PBEsol gives a (11-20)-oriented magnesium germanium nitride surface in P3m1 (8.0 Å film) a valence band maximum below the vacuum level of 4.9 eV.

r2SCAN predicts that a nanosheet of Al2SeS in P-3m1 (3 layers) has a valence band maximum below the vacuum level of 5.9 eV.

SevenNet-l3i5 (machine-learned potential) gives BaScO2F in P4/mmm a V/N of 15 Å³ per atom.

MACE-MPA-0 (machine-learned potential) predicts that MgCdO2 in Pm has a V/N of 15 Å³ per atom.

r2SCAN gives O-site Cl (site 2 of 3) in chromium(VI) oxide in Ama2 (1 in 24) (remark: doubtful) a computed largest spacing between adjacent energy levels near the Fermi level of 1.283 eV. When undoped CrO3 (Ama2) is measured, the optical gap is 2.0 eV (crystalline).

HSE06 predicts that a nanosheet of MgSbSe3 in R-3 (2 layers) has a computed min. direct gap of 1.882 eV.

r2SCAN gives a (001)-oriented B20 chromium monosilicide surface (6.8 Å film) (remark: doubtful: it includes the strain energy of another functional's geometry) a surface energy σ of 2.2 J/m2.

r2SCAN+D4 gives LaZn3Si2 in P6/mmm a N(E) within ~0.4 eV of E_F of 0.412 states/eV per atom.

revPBE predicts that TaNbC2 in P3m1 has a N(E) within ~0.4 eV of E_F of 0.761 states/eV per atom.

PBEsol predicts that a (010)-oriented HfRuTiN3 surface in Imm2 (4.1 Å film) has a N(E) within ~0.2 eV of E_F of 0.718 states/eV per atom.

PW91 predicts that Sn-site Sb (site 2 of 4) in Sn4SiGe5 in Imm2 (12.5% Sb) has a N(E) within ~0.4 eV of E_F of 0.183 states/eV per atom.

AM05 gives the (10-10) surface of BaMg2 in P63/mmc (11.2 Å film) a N(E) within ~0.2 eV of E_F of 0.840 states/eV per atom.

PBEsol gives a neutral missing Ge atom (site 1 of 2) in HfSnGe2O8 in C2 (24-atom cell) (remark: doubtful: it relaxed to a cell whose proportions differ from the given one's by over 8%) a computed largest spacing between adjacent energy levels near the Fermi level of 2.113 eV and a computed gap between the highest occupied and lowest unoccupied levels of 0.455 eV.

LDA predicts that a nanosheet of B4PN3 has an average in-plane Young's modulus Y_2D of 217.7 N/m.

HSE06@PBE predicts that a (100)-oriented R-niobia surface (6.5 Å film) has a valence band maximum below the vacuum level of 7.1 eV. In experiments on Nb2O5 (phase not stated), the ionisation energy is 7.79 eV.

PBE0@PBE gives a (001)-oriented orthorhombic-II zirconium oxide surface (6.5 Å film) a valence band maximum below the vacuum level of 8.2 eV.

r2SCAN gives TiNbC in P3m1 a heat of formation of -0.7 eV per atom.

PBEsol gives a film with its surfaces parallel to the (110) planes of cobalt monoaluminide (about 8 Å thick, with Ti for the outermost Al) an average nearest-neighbor distance ⟨d_NN⟩ of 2.427 Å, an out-of-plane distance between the outermost atoms of 6.267 Å and a nearest-neighbour distance from a substitution site to the rest of the slab of 2.461 Å.

optB86b-vdW predicts that neutral Mo on the Ti site (site 3 of 3) in Ti3MoSi4 in Pmmm (under -1.5% of biaxial strain in the (010) plane (on the ordered crystal's own axes), 32-atom cell) has a N(E) within ~0.4 eV of E_F of 0.631 states/eV per atom.

PBEsol predicts that MnP-type nickel monosilicide has a N(E) within ~0.2 eV of E_F of 0.262 states/eV per atom.

PBE predicts that a (001)-oriented TiGeSi surface in P2/c (12.1 Å film) has a computed electronic band gap of 0.0 eV.

rev-vdW-DF2 gives a (010)-oriented CoNiSi2 surface in Pmc21 (11.5 Å film) a N(E) within ~0.2 eV of E_F of 0.491 states/eV per atom.

PBEsol gives corundum V2O3 in R-3c a heat of formation of -2.4 eV per atom. Measurements on V2O3 (R-3c) find a formation enthalpy of -1218.8 kJ/mol (hexagonal, 298 K).

r2SCAN predicts that a (001)-oriented B1 lead(II) selenide surface (12.4 Å film) has an average nearest-neighbor distance ⟨d_NN⟩ of 2.852 Å, a slab thickness d between the centres of the outermost atoms of 9.111 Å and a closest atom–atom distance of 2.842 Å.